Calculated properties

| Crystal | Symmetry | System | Theory | Remark | Result |
|---|---|---|---|---|---|
| (50-51) twin boundary in WC-type MoP | - | - | RPBE | not checked against measurements; a lower structure may exist; may depend on the cell's size | work of separation of the interface 2.59 J m⁻² |
| monoclinic ZrO2 | P21/c | Zn on Zr's site, in its lowest form at each charge | DD-r2SCAN | not checked against measurements | relaxation volume of the defect with charge -2, electron chemical potential at the VBM 3.0 Å³; relaxation volume ΔV_rel of the -2 charge state, Fermi energy at the conduction band edge 2.4 Å³; linear strain dependence of the formation energy under in-plane biaxial tension on (001), defect charge -2, Fermi level pinned at the valence band edge -54 meV/%; linear coefficient of E_f(ε) for uniaxial stress in the [100] direction, ε > 0 in tension, charge state -2, εF at the VBM -87 meV/% |
| bare Ir(111) surface | - | ordered monolayer of the phosphonic acid C8H19O3P (R-PO(OH)2 → RPO3H* + ½ H2, R = octyl), molecules packed at 5.24 per nm², 1 to a cell | BEEF-vdW on rev-vdW-DF2 geometries | this kind of calculation missed its lab check; such changes were mostly too negative | Φ_coated − Φ_uncoated -2.56 eV |
| the gas-phase dissociation CoO(OH)2 → Co(OH)2 + O | - | - | B2GP-PLYP-D3(BJ)//ωB97X-D3(BJ) | not checked against measurements | energy required to break the bond at T = 0 K 1.61 eV |